reaction MoCp(CO)2* → MoCp(CO)* + CO* on Mo(321) by harmonic transition-state theory on r2SCAN+rVV10//rev-vdW-DF2 (remark: the same calculation in rev-vdW-DF2 missed its lab check on barriers; the saddle has no imaginary mode on a rigid slab) → log10(k$_{f}$/s⁻¹) at 200 °C 10.3, log10(k$_{f}$/s⁻¹) at 300 °C 10.7, log10(k$_{f}$/s⁻¹) at 400 °C 11.0, log10 k$_{b}$ (s⁻¹ per site, unit coverages) at 300 °C 7.0
elementary step CH$_{3}$C(C)C(CH)CH$_{3}$* + * → CH$_{3}$C(C)CCH$_{3}$* + CH* on Ru(0001) by harmonic transition-state theory on RPBE//rev-vdW-DF2 → log10(k$_{f}$/s⁻¹) at 200 °C 4.5, log10(k$_{f}$/s⁻¹) at 300 °C 6.0, log10(k$_{f}$/s⁻¹) at 400 °C 7.1, log10 k$_{b}$ (s⁻¹ per site, unit coverages) at 300 °C 6.3